Computed values

Within PBEsol, Zn4CuIr3 in I4/mmm, tetragonal is found to have a density of states within about 0.4 eV of the Fermi level of 0.426 states/eV per atom, a shear modulus (Hill average) of 73.66 GPa, a Young's modulus (Hill average) of 197.7 GPa, an elastic constant C11 of 349.3 GPa, an elastic constant C12 of 90.35 GPa and an elastic constant C13 of 185.5 GPa.
The point defect Zr_Au in face-centered cubic gold (substituted fraction x = 1/27) was studied in r2SCAN+SOC, where its density of states within about 0.4 eV of the Fermi level equals 0.377 states/eV per atom.